Formula, Symmetry, Method, Remark, Mixing energy relative to YScAu2Ga2 and LaScAu2Ga2 in the P-3m1 structure [meV atom⁻¹]
LaYSc2Au4Ga4, C2/m, LDA, doubtful: it includes the strain energy of another functional's geometry, 10.07